Simulation summary

the aqueous oxidation of the Ge-Si bond of Ge(OH)2-Si on an edge of a ten-atom cage cut from silicon and capped with H, as on a (100) face, with Si elsewhere (a cluster model of SiGe) by HO2⁻ (3 further explicit waters, etchant at 1 mol/L, multistep oxidation) was studied in PBE0-D3(BJ)/SMD//B3LYP-D4 (remark: this method missed its lab check; the change with temperature is unreliable; ωB97M-V's barriers for Ge and SiGe are far above those from measured etch rates), where its log10(k<sub>Eyring</sub>/s⁻¹) per bond at 80 °C with 1 mol/L etchant equals 7.1.